DFT-r2SCAN run on amorphous In-Zn-O with In:Zn = 1:2, Zn atom (bonded to 4 O; to 5 O without the defect; 3.35 Å from the defect) at interstitial H (charge -1; as a hydroxyl; nearest metals Zn at 2.5 Å, Zn at 2.7 Å, In at 2.8 Å, Zn at 2.8 Å and In at 3.1 Å) (remark: such values missed their lab check; a learned potential made the glass; it may ionize in a larger cell; metals trap two of the electrons, and in HSE06 such forms are almost never as stable as charge +1; includes a lasting rearrangement of the glass) finished: ⁶⁷Zn quadrupole coupling constant (C_Q) = 24.7 MHz, EFG tensor asymmetry = 0.79